Computed values

ωB97M-V//r2SCAN+rVV10 gives an inhibitor layer of butyltrihydroxysilane (bound by Si(nBu)(OH)3 + H* → SiC4H11O2* + H2O) on amorphous SiO2 with 4.1 OH/nm² (slab cell with a surface area of 1.45 nm²) (remark: r2SCAN+rVV10 missed its lab check on layers' densities and losses; one patch of a glass that a learned potential made; the slab has a lower form) a saturation coverage (until sites run out or further molecules gain over 0.5 eV less than the first) of 2.8 molecules per nm².
rev-vdW-DF2//r2SCAN+rVV10 predicts that the etch step (*N)SiF3 + H2O(g) → *NH + SiF3(OH)(g) (H2O breaking the last Si-N back bond; once the site has reacted with 2 HF; the site also has a dative bond) on β-Si3N4(0001) surface with 6.0 NH2 and 6.0 NH groups per nm² (A = 1.50 nm² per surface cell) (remark: not checked against measurements; the reference surface relaxed to a lower form) has an adsorption energy before reaction (negative if bound) of -0.50 eV, a reaction energy (from the separated reactants to the separated products) of -0.25 eV, a reaction energy (from the separated reactants to the adsorbed products, before desorption) of -0.96 eV and a desorption energy of the gaseous product of 0.71 eV.
HSE06 ΔSCF on r2SCAN+rVV10 geometries gives an O atom (bonded to Ru, and to Ga of the surface) of intact adsorbed RuO4 on clean amorphous InGaZnO4 (areal coverage of 0.86 per square nanometer) (remark: not checked against measurements; one small patch, and a learned potential made the glass; less sure, as electrons probably drifted into a level that the hole pulls down) a core-level O 1s binding-energy shift (relative to O bonded to Ru in gaseous RuO4) of -2.57 eV.
LAK on r2SCAN geometries predicts that a Ga atom (neighbours O at 1.82, 1.83, 1.84 and 1.96 Å; nearest metal Ga at 2.79 Å; 2.94 Å from the defect) at interstitial H (charge 0; as unbonded H; nearest metals Ga at 2.4 Å, Ga at 2.7 Å, Ga at 2.8 Å, Ga at 2.9 Å and Ga at 3.0 Å) in amorphous-phase Ga2O3 (remark: a learned potential made the glass; the isotropic part lacks core polarization; this form is never the stable one in HSE06) has an isotropic ⁶⁹Ga hyperfine coupling of -15.5 MHz, a principal ⁶⁹Ga hyperfine value (smallest in size) of -15.1 MHz, a principal ⁶⁹Ga hyperfine value (middle in size) of -15.4 MHz and a principal ⁶⁹Ga hyperfine value (largest in size) of -16.1 MHz.
B2GP-PLYP-D3(BJ)//ωB97X-D3(BJ) gives the reaction Nb(SH)3(g) → Nb(SH)2(g) + SH(g) (remark: not checked against measurements; the neutral has a lower form) a bond dissociation energy at 0 K of 3.60 eV.
harmonic transition-state theory on r2SCAN+rVV10//rev-vdW-DF2 predicts that the reaction Ti(CH3)F3* + H* → TiF3* + CH4* on Al-terminated γ-TiAl(110) (remark: the same calculation in rev-vdW-DF2 missed its lab check on barriers; a much lower path may exist; the slab's lower magnetic state isn't used) has a log10 of the forward rate constant in s⁻¹ (200 °C, per site at unit coverages) of -1.8, a log10 of the forward rate constant in s⁻¹ (300 °C, per site at unit coverages) of 1.0 and a log10 of the forward rate constant in s⁻¹ (400 °C, per site at unit coverages) of 2.9.
r2SCAN ΔSCF on r2SCAN+rVV10 geometries gives a surface Ir atom (bonded to H and 9 Ir; level with the adsorbate-free surface's top heavy atom; one of 4 alike) beside reacted AsH3 (split into As (on Ir) and 3 × H (on Ir)) on clean Ir(111) (areal coverage of 0.98 per square nanometer) (remark: its lab check passed, but had no case like this; other products may be lower) a core-level Ir 4f7/2 binding energy (from the Fermi level, calibrated to one measured line) of 60.36 eV, a core-level Ir 4f7/2 binding-energy shift (relative to the substrate's own line) of -0.45 eV, an initial-state part of the Ir 4f7/2 shift (relative to the substrate's own line) of -0.46 eV and a final-state (screening) part of the Ir 4f7/2 shift (relative to the substrate's own line) of 0.01 eV.
DFT (PBEsol) gives a perovskite cell of 4 SrTiO3 units with co-substitution of 1 Ti by Al and 1 O by F (lowest-energy configuration found, zero stress, space group P4, pseudocubic axes with a ≤ b ≤ c) (remark: the same calculation in PBEsol on the r2SCAN+rVV10 structure missed its lab check) an optical permittivity along a of 5.34, an optical permittivity along b of 5.34 and an optical permittivity along c of 5.07.
ωB97M-V/SMD//B3LYP-D4 with no outer waters gives the reaction [Ru(C2H3N3)(H2O)5]³⁺ + C2H3N3 ⇌ [Ru(C2H3N3)2(H2O)4]³⁺ + H2O in aqueous solution (ligand, in any protonation state: 1,2,4-triazole) (remark: this method missed its lab check; the method's mean absolute error on like measurements is 8.1 log units) a log10 of the binding constant at 25 °C of 8.3 and a standard Gibbs energy of reaction at 25 °C of -47.5 kJ/mol.
rev-vdW-DF2 predicts that TaH3Cp2 adsorbed on Si-terminated TaSi2(10-12) has a zero-point energy change on adsorption of -0.01 eV, a net Bader charge on the adsorbate of 0.05 e, a work function change on adsorption (one adsorbate per 2.04 nm²) of -1.44 eV and a highest harmonic wavenumber of the adsorbate of 3163 cm-1.
ωB97M-V/SMD//B3LYP-D4 gives F⁻ attack on a SiH3-SnH3 cluster representing SiGeSn with Si–Sn bond rupture in aqueous medium (3 additional explicit water molecules, 1 M etchant, associative mechanism) (remark: this method missed its lab check) a Gibbs energy barrier at 25 °C (largest rise from the reactants or any minimum reached first) of 61.8 kJ/mol, a log10 of the Eyring rate per bond in s⁻¹ (25 °C, 1 mol/L of etchant) of 2.0 and a log10 of the second-order Eyring rate constant per bond in L mol⁻¹ s⁻¹ (25 °C, dilute limit) of 2.0.
r2SCAN meta-GGA predicts that Cu at the Rh Σ3 (111)[1-10] symmetric tilt GB (fcc) (1 solute atom per 0.75 nm²) (remark: not checked against measurements; the host has moments that may be an artifact) has a free-surface segregation energy from a substitutional site in bulk Rh (negative if bound) (solute at its most stable site on either fracture surface) of -0.37 eV.
r2SCAN + a Boltzmann size-effect model gives orthorhombic V3PN in Cmcm, #63 (no grain boundaries, completely diffuse surface scattering, orientation average) (remark: not checked against measurements; its bulk resistivity comes from a calculation that missed its lab check; the mean free path is too short for Boltzmann transport to be reliable) a thin-film resistivity at 295 K (5 nm thick) of 80.0 μΩ cm, a thin-film resistivity at 295 K (10 nm thick) of 73.5 μΩ cm, a thin-film resistivity at 295 K (20 nm thick) of 70.5 μΩ cm and a thin-film resistivity at 295 K (50 nm thick) of 68.8 μΩ cm.
ωB97M-V/C-PCM//B3LYP-D4 predicts that the aqueous cleavage of the Al-F bond of [AlF(H2O)4-F]⁺ by F⁻ (extra explicit waters: 3, etchant: 1 M, path: new group binds to the metal first) (remark: this method missed its lab check; ωB97M-V's barriers on metals are below measured ones) has a Gibbs energy barrier at 25 °C (largest rise from the reactants or any minimum reached first) of 70.9 kJ/mol and a log10 of the Eyring rate per bond in s⁻¹ (25 °C, 1 mol/L of etchant) of 0.4.
PBEsol on r2SCAN+rVV10 geometries predicts that CaHfO3 in its perovskite form ((110)-oriented film under -2% biaxial strain, Pnma phase, pseudocubic axes with a ≤ b) (remark: not checked against measurements) has a mean Born effective charge of Ca along a of 2.45 e, a mean Born effective charge of Ca along b of 2.45 e, a mean Born effective charge of Ca along c of 2.34 e, a mean Born effective charge of Hf along a of 5.62 e, a mean Born effective charge of Hf along b of 5.62 e and a mean Born effective charge of Hf along c of 5.57 e.
HSE06+rVV10 on r2SCAN+rVV10 geometries gives one Na adatom on free-standing graphene with a V2(H)4 divacancy, i.e. one H bonded to each of the 4 rim atoms (remark: the same calculation in r2SCAN+rVV10 missed its lab check) a binding energy (at its deepest site, against the free atom, positive if bound) of 0.91 eV, an energy relative to the free atom (at the transition state for passing through) of 1.25 eV, an energy relative to an adatom on the pristine sheet (at its deepest site) of -0.12 eV and an energy relative to an adatom on the pristine sheet (at the transition state for passing through) of 2.04 eV.
DD-r2SCAN predicts that B on Al's site next to Li on Al's site in wurtzite AlN in P63mc (in its lowest form at each charge) (remark: not checked against measurements) has a relaxation volume (charge -2, Fermi level at the valence band top) of -5.9 Å³, a relaxation volume (charge -2, Fermi level at the conduction band bottom) of -19.9 Å³, a slope of the formation energy with tensile biaxial strain in the (001) plane (charge -2, Fermi level at the valence band top) of -132 meV/%, a slope of the formation energy with tensile strain under uniaxial stress along [100] (charge -2, Fermi level at the valence band top, minimum over orientations) of -72 meV/% and a slope of the formation energy with tensile strain under uniaxial stress along [100] (charge -2, Fermi level at the valence band top, maximum over orientations) of -28 meV/%.
LAK on r2SCAN geometries predicts that an O atom (bonded to 2 In and 1 Ga; 3.23 Å from the defect) at interstitial H (charge -1; as a hydroxyl; nearest metals Ga at 2.4 Å, Zn at 2.6 Å, In at 2.8 Å, In at 2.9 Å and Ga at 3.2 Å) in amorphous In-Ga-Zn oxide (In:Ga:Zn = 1:4:1) (remark: such values missed their lab check; a learned potential made the glass; metals trap two of the electrons, and in HSE06 such forms are almost never as stable as charge +1) has a quadrupole coupling C_Q of ¹⁷O of 4.73 MHz.
RPBE predicts that Cl substituting for Ti at the (113) twin boundary in C54 TiSi2 (one solute atom per 0.72 nm², with a the shortest axis and c the longest) (remark: not checked against measurements; a lower, rearranged form isn't counted; the fracture surfaces are metastable) has a Rice-Wang change in the work of separation per solute atom (negative if embrittling) (solute at its most stable site on either fracture surface) of -3.97 eV.
r2SCAN meta-GGA predicts that Zr solute atom in the [001]-tilt Σ5 (310) symmetric grain boundary of bcc Mo (substitutional at a Mo site 2.1 Å from the GB plane, one solute per 0.78 nm²) (remark: this method missed its lab check) has a segregation energy from a substitutional site in bulk Mo (negative if bound) of 0.00 eV.
B2GP-PLYP-D3(BJ)//ωB97X-D3(BJ) gives the gas-phase dissociative electron attachment e⁻ + AsClBr2 → AsClBr⁻ + Br (remark: not checked against measurements; a ground state's spin is unsure) a thermochemical threshold energy at 0 K of 0.77 eV.
ωB97M-V//ωB97X-D3(BJ) predicts that the gas-phase ion-pair formation e⁻ + SnMe3(NHtBu) → SnMe2(NHtBu)⁺ + CH3⁻ + e⁻ (remark: not checked against measurements) has a thermochemical threshold energy at 0 K of 8.78 eV.
r2SCAN+rVV10 gives a Mo atom (bonded to 6 F) of intact adsorbed MoF6 on clean Cu(111) (areal coverage of 1.14 per square nanometer) a shortest bond length Mo-F of 1.83 Å, a longest bond length Mo-F of 1.98 Å and a height above the adsorbate-free surface's top heavy atom of 3.4 Å.
r2SCAN+rVV10 predicts that Ti adatom on freestanding h-BN monolayer with a B vacancy, biaxially stretched by 6% (remark: not checked against measurements) has a barrier to pass through the sheet from where it lands of 0.22 eV.